Calculated properties

According to r2SCAN, the (321) surface of Cs2AuI (Fm-3m) has a surface energy of 0.16 J/m². According to r2SCAN, O3PbZn (No. 148) has an enthalpy of formation of -1.19 eV/atom. According to r2SCAN, N4Ta3 (No. 119) has a calculated density of 13.69 g/cm³, an E_compound − E_competing phases of 45 meV per atom, a cohesive energy of 7.41 eV/atom and a DOS at E_F of 0.20 per eV per atom. According to r2SCAN+rVV10, CN3P (No. 194) has a total magnetic moment per atom of 0.00 μB per atom. According to r2SCAN+U, Fe11O16 (P2/m) has a V/N of 10.9 Å³ per atom. At the r2SCAN level, CrNiSi2 (No. 11) shows a calculated density of 5.49 g/cm³, an E_compound − E_competing phases of 166 meV per atom, a cohesive energy of 4.58 eV/atom and a DOS at E_F of 0.23 per eV per atom. At the r2SCAN level, IO6RuSr2 (No. 14) shows a calculated density of 5.67 g/cm³, an E_compound − E_competing phases of 128 meV per atom and a cohesive energy of 4.57 eV/atom. At the r2SCAN level, RuReO4 (P-421m) shows a total magnetic moment per atom of 0.00 μB per atom. According to r2SCAN+rVV10, FeP4Si2 (No. 8) has a V/N of 15.2 Å³ per atom. According to HSE06, Na3LaOs2Si2O12 (C2) has an enthalpy of formation of -2.02 eV/atom. At the r2SCAN level, BNb4 (No. 26) shows a calculated density of 8.27 g/cm³, an E_compound − E_competing phases of 25 meV per atom, a cohesive energy of 6.72 eV/atom and a DOS at E_F of 0.84 per eV per atom. According to r2SCAN, GeInO6Ru (No. 149) has a stabilisation energy of spiral magnetic order with respect to the lowest-energy collinear order of 4.2 meV per magnetic atom, a magnitude of the spin-spiral wave vector q of 611 ° per nm and a modulation period of the spiral spin structure of 6 Å. At the r2SCAN+U level, Fe6Li10O32P8V (No. 1) (remark: the magnetic order is undecided) shows a highest magnetic moment on any atom of 3.47 μB, a saturation magnetic polarisation J_s of 0.10 T and a ferromagnetic stabilization energy relative to the lowest competing magnetic order of -12 meV per magnetic atom. According to r2SCAN, NiPtSi2 (No. 11) has a K_0 of 188 GPa. At the HSE06 level, Cl2Mo5O14 (No. 8) shows a theoretical minimum direct energy gap of 2.77 eV. At the r2SCAN+rVV10 level, Ag2InZn (No. 59) shows a shear modulus G of 31 GPa and a Young's modulus of 83 GPa. At the PBEsol level, Co2Pd2Te (No. 43) shows a total magnetic moment per atom of 0.65 μB per atom. According to r2SCAN, NbGa3B2 (P-3m1) has an enthalpy of formation of -0.15 eV/atom. At the the RPA on a second structure type (on r2SCAN's orbitals) level, NaCaSb (Pnma) shows a RPA total energy of the ZrBeSi-type polymorph relative to this structure of -30 meV per atom. According to HSE06, Fe2GaVO6 (R3) has a theoretical minimum direct energy gap of 2.09 eV and a calculated density of 5.45 g/cm³. According to r2SCAN, the (201) surface of KNaRu2O6 (P4/mmm) has a surface energy of 0.82 J/m². According to the learned potential PET-OMATPES, at its own relaxed structure and not DFT's, CaNiN2 (P1) has an equilibrium volume predicted by a machine-learned interatomic potential of 15.80 Å³ per atom, a MLIP formation energy (MLIP-relaxed structures) of -0.408 eV/atom and a formation energy with respect to competing phases, with relaxations and energies from the same ML interatomic potential of 147 meV per atom. According to r2SCAN, MnNiSc6 (No. 38) (remark: the magnetic order is undecided) has a total magnetic moment per atom of 0.00 μB per atom. According to r2SCAN, CuPtTa (No. 62) has an enthalpy of formation of -0.33 eV/atom.